With vdW-DF, we obtain for TaPb2ScO6 in Amm2 a formation energy from the elements of -2.6 eV per atom.
With PBE, we obtain for AlCu2Rh in P4/mmm a formation energy from the elements of -0.4 eV per atom.
Calculations on VReS4 in P-3m1 with optB86b-vdW (remark: doubtful: it includes the strain energy of another functional's geometry) yield a formation energy from the elements of -0.7 eV per atom.
Calculations on Cu3AgCo in Imm2 with PBE yield a formation energy from the elements of 0.2 eV per atom.
With PBE, we obtain for Cu2SrB2O6 in I4/mcm (remark: not the ground state) a formation energy from the elements of -1.9 eV per atom.
Calculations on In3Ge2 in R-3m with rev-vdW-DF2 (remark: doubtful: it includes the strain energy of another functional's geometry) yield a formation energy from the elements of 0.1 eV per atom.
With r2SCAN+D3(BJ), we obtain for 4H-SiC (started as P63mc (form 1)) a formation energy from the elements of -0.4 eV per atom. Experiment gives it a formation enthalpy of -66.6 kJ/mol (4H).
With r²SCAN, we obtain for BiTa3N4O4 in Cm a formation energy from the elements of -1.5 eV per atom.
With TPSS, we obtain for In2GaPSb2 in Imm2 (remark: doubtful: it includes the strain energy of another functional's geometry) a formation energy from the elements of -0.1 eV per atom.
Calculations on ordered In0.5Ga0.5Sb in Pmc21 with PBE+D3(BJ)+SOC (remark: doubtful: it includes the strain energy of another functional's geometry) yield a formation energy from the elements of -0.1 eV per atom.
With PBEsol, we obtain for WSbI in P-6m2 (remark: doubtful: it includes the strain energy of another functional's geometry) a formation energy from the elements of 0.4 eV per atom.
With PBE+U, we obtain for Cr6Cu2B4O17 in Cm a formation energy from the elements of -2.3 eV per atom.
With PBEsol, we obtain for Cd2SrIrO6 in Fm-3m a formation energy from the elements of -1.0 eV per atom.
Calculations on Mo3ReS8 in Imm2 with LDA yield a formation energy from the elements of -1.0 eV per atom.
With LDA, we obtain for rodolicoite (FePO4) (remark: not the ground state; doubtful: it includes the strain energy of another functional's geometry) a formation energy from the elements of -2.0 eV per atom. As measured, FePO4 (P3121) has a formation enthalpy of -1267 kJ/mol (α, 298 K).
Calculations on Sn2La3N3O4 in Immm with PBE yield a formation energy from the elements of -1.6 eV per atom.
With PBE, we obtain for RuAsBr in P-6m2 (remark: doubtful: it includes the strain energy of another functional's geometry) a formation energy from the elements of 0.2 eV per atom.
With r²SCAN, we obtain for Sn2CGe in P3m1 (remark: doubtful: it includes the strain energy of another functional's geometry) a formation energy from the elements of 0.6 eV per atom.
Calculations on Al2CuCo2Ni in P-4m2 with SevenNet-0 (machine-learned potential) yield a formation energy from the elements of 0.1 eV per atom.
With LDA, we obtain for Ca2AlTaO6 in P4/mmm a formation energy from the elements of -3.4 eV per atom.
Calculations on Cu3AsS3 in R3c with PBE (remark: doubtful: it includes the strain energy of another functional's geometry) yield a formation energy from the elements of -0.1 eV per atom. When Cu3AsS3 (phase not stated) is measured, the formation enthalpy is -163.9 kJ/mol (298 K, EMF).
Calculations on ScAlO3 in R3c with RPBE (remark: doubtful: it includes the strain energy of another functional's geometry) yield a formation energy from the elements of -3.1 eV per atom.
Calculations on BiBa4Sb in Cmcm with MACE-MPA-0 (machine-learned potential) yield a formation energy from the elements of -0.8 eV per atom.
Calculations on Pt2Ge in P63/mmc with PBE yield a formation energy from the elements of -0.2 eV per atom.
With PET-OMat-S (machine-learned potential), we obtain for Co4B3 in C2/c a formation energy from the elements of -0.3 eV per atom.
Calculations on YSe2VO8 in Aem2 with PBE+U yield a formation energy from the elements of -2.2 eV per atom.
Calculations on ordered SnS0.5Se0.5 in Pmn21 with r2SCAN+rVV10 yield a formation energy from the elements of -0.5 eV per atom.
Calculations on CoNa2Si2O6 in Fdd2 with PBE+U yield a formation energy from the elements of -2.6 eV per atom.
Calculations on RuSeTe in Pmn21 with PET-MAD-S 1.6 (machine-learned potential) yield a formation energy from the elements of -0.4 eV per atom.
With PBEsol, we obtain for NiInO3 in P63/mmc (remark: doubtful: it includes the strain energy of another functional's geometry) a formation energy from the elements of -1.2 eV per atom.
Calculations on EuSnNAs in P3m1 with r²SCAN (remark: doubtful: it includes the strain energy of another functional's geometry) yield a formation energy from the elements of -0.1 eV per atom.
Calculations on Pb4Sb2O in I4/mmm with LDA (remark: doubtful: it includes the strain energy of another functional's geometry) yield a formation energy from the elements of -0.3 eV per atom.